When GeSi5 (Fmm2) is calculated with r2SCAN meta-GGA, the density is 2.725 g/cm³, the mean distance to the nearest neighbour is 2.356 Å, the lattice constant a is 3.866 Å, the lattice constant b is 9.428 Å, the lattice constant c is 28.50 Å and the mean distance from the Ge site to its 4 nearest neighbours is 2.403 Å.
We ran r2SCAN meta-GGA on Ba6Pd5O15 (R32) and found that its density is 6.651 g/cm³, its mean distance to the nearest neighbour is 2.150 Å, its lattice constant a is 9.973 Å, its lattice constant c is 13.88 Å and its mean distance from the Pd site to its 6 nearest neighbours is 2.082 Å.
When La2ScNi9 (R-3m) is calculated with r2SCAN meta-GGA, the density is 8.217 g/cm³, the mean distance to the nearest neighbour is 2.524 Å, the lattice constant a is 4.877 Å, the lattice constant c is 25.05 Å and the mean distance from the Sc site to its 20 nearest neighbours is 3.058 Å.
When LiHg2TlSe4 (I-42m) is calculated with DFT (PBEsol), the density is 6.908 g/cm³, the mean distance to the nearest neighbour is 2.578 Å, the lattice constant a is 6.067 Å, the lattice constant c is 12.13 Å and the mean distance from the Se site to its 4 nearest neighbours is 2.628 Å.
When intermetallic Zr6Zn7 (R-3m) is calculated with r2SCAN meta-GGA, the density is 7.258 g/cm³, the mean distance to the nearest neighbour is 2.733 Å, the lattice constant a is 5.277 Å and the mean distance from the Zr site to its first shell of neighbours is 3.115 Å.
We ran DFT (PBEsol) on intermetallic Cu5Ga (Cmmm) and found that its density is 9.094 g/cm³, its mean distance to the nearest neighbour is 2.532 Å, its lattice constant a is 3.604 Å, its lattice constant b is 10.80 Å, its lattice constant c is 3.637 Å and its mean distance from the Cu site to its first shell of neighbours is 2.647 Å.
When ZrTa2S2Se4 (P3m1) is calculated with r2SCAN+D3(BJ), the density is 6.717 g/cm³, the mean distance to the nearest neighbour is 2.588 Å, the lattice constant a is 3.485 Å, the lattice constant c is 19.59 Å and the mean distance from the Zr site to its 6 nearest neighbours is 2.560 Å.
When intermetallic Mn2Fe5Pt3 (P2/m) is calculated with DFT (PBEsol) (remark: doubtful), the density is 13.05 g/cm³, the mean distance to the nearest neighbour is 2.514 Å, the lattice constant a is 4.496 Å, the lattice constant b is 2.615 Å, the lattice constant c is 10.64 Å and the β of the conventional cell is 97.98 °.
When NiPtOCl2 (C2/c) is calculated with r2SCAN meta-GGA, the density is 6.133 g/cm³, the mean distance to the nearest neighbour is 2.038 Å, the lattice constant a is 8.645 Å, the lattice constant b is 9.024 Å, the lattice constant c is 6.215 Å and the β of the conventional cell is 130.5 °.
When yttrium aluminum silicide (Y2AlSi) (Amm2) is calculated with r2SCAN meta-GGA, the density is 4.121 g/cm³, the mean distance to the nearest neighbour is 2.792 Å, the lattice constant a is 3.983 Å, the lattice constant b is 4.347 Å, the lattice constant c is 10.84 Å and the mean distance from the Al site to its 2 nearest neighbours is 2.545 Å.
When intermetallic TaVPt2 (P4/mmm) is calculated with DFT (PBEsol), the density is 17.43 g/cm³, the mean distance to the nearest neighbour is 2.715 Å, the lattice constant a is 2.732 Å, the lattice constant c is 23.83 Å and the mean distance from the Ta site to its 12 nearest neighbours is 2.801 Å.
When intermetallic Hf5Hg4Al (P4/mmm) is calculated with r2SCAN meta-GGA, the density is 14.20 g/cm³, the mean distance to the nearest neighbour is 3.018 Å, the lattice constant a is 3.072 Å, the lattice constant c is 21.33 Å and the mean distance from the Hg site to its first shell of neighbours is 3.181 Å.
We ran DFT (PBEsol) on scandium aluminum nitride (Sc2AlN3) (Cm) and found that its density is 3.606 g/cm³, its mean distance to the nearest neighbour is 2.015 Å, its lattice constant a is 10.88 Å, its lattice constant b is 3.524 Å, its lattice constant c is 7.637 Å and its β of the conventional cell is 90.69 °.
We ran r2SCAN+D3(BJ) on SnCl2O3S2 (P3121) and found that its density is 3.201 g/cm³, its mean distance to the nearest neighbour is 1.841 Å, its lattice constant a is 6.604 Å, its lattice constant c is 12.43 Å and its mean distance from the Cl site to its first shell of neighbours is 2.337 Å.
When lead tin cadmium selenide (PbSn4CdSe6) (P2/m) is calculated with r2SCAN meta-GGA, the density is 6.499 g/cm³, the mean distance to the nearest neighbour is 2.951 Å, the lattice constant a is 7.373 Å, the lattice constant b is 4.249 Å, the lattice constant c is 10.34 Å and the β of the conventional cell is 90.14 °.
We ran HSE06 hybrid DFT on intermetallic Ti2Au2AlGa (P-4m2) and found that its density is 8.803 g/cm³, its mean distance to the nearest neighbour is 2.615 Å, its lattice constant a is 4.276 Å, its lattice constant c is 6.049 Å and its mean distance from the Ga site to its 10 nearest neighbours is 2.867 Å.
We ran HSE06 hybrid DFT on intermetallic Zr4Au4AlGa3 (P-43m) (ε_[001] = +2%, uniaxial) and found that its density is 9.334 g/cm³, its mean distance to the nearest neighbour is 2.711 Å, its shortest distance from Zr to its first shell of neighbours is 2.711 Å, its longest distance from Zr to its first shell of neighbours is 2.736 Å and its mean transverse strain is -0.678 %.
When intermetallic CdZrCu4 (F-43m) is calculated with r2SCAN meta-GGA, the density is 8.832 g/cm³, the mean distance to the nearest neighbour is 2.619 Å, the lattice constant a is 7.009 Å and the mean distance from the Cd site to its 16 nearest neighbours is 2.938 Å.
We ran rev-vdW-DF2 on WSe3 (P-421m) and found that its density is 5.837 g/cm³, its mean distance to the nearest neighbour is 2.370 Å, its lattice constant a is 9.800 Å, its lattice constant c is 4.986 Å and its shortest distance from W to another atom is 2.364 Å.
We ran HSE06 hybrid DFT on potassium lead bromide (K2PbBr6) (I4/m) and found that its density is 3.960 g/cm³, its mean distance to the nearest neighbour is 2.875 Å, its lattice constant a is 7.548 Å, its lattice constant c is 11.26 Å and its mean distance from the Pb site to its 6 nearest neighbours is 2.701 Å.
When Cd6LaSc (P4/mmm) is calculated with r2SCAN meta-GGA, the density is 7.728 g/cm³, the mean distance to the nearest neighbour is 3.062 Å, the lattice constant a is 5.029 Å, the lattice constant c is 7.292 Å and the mean distance from the Cd site to its first shell of neighbours is 3.292 Å.
When intermetallic LuCr2Ga2 (I4/mmm) is calculated with DFT (PBEsol), the density is 8.628 g/cm³, the mean distance to the nearest neighbour is 2.566 Å, the lattice constant a is 3.717 Å, the lattice constant c is 11.66 Å and the mean distance from the Lu site to its 8 nearest neighbours is 2.900 Å.
When Ca2CoPO6 (Fm-3m) is calculated with DFT (PBEsol), the density is 4.498 g/cm³, the mean distance to the nearest neighbour is 1.906 Å, the lattice constant a is 7.324 Å and the mean distance from the Ca site to its 12 nearest neighbours is 2.593 Å.
When lead lanthanum aluminum sulfide (PbLaAlS4) (P2_1/m) is calculated with r2SCAN meta-GGA, the density is 4.856 g/cm³, the mean distance to the nearest neighbour is 2.424 Å, the lattice constant a is 6.692 Å, the lattice constant b is 6.645 Å, the lattice constant c is 8.082 Å and the β of the conventional cell is 107.4 °.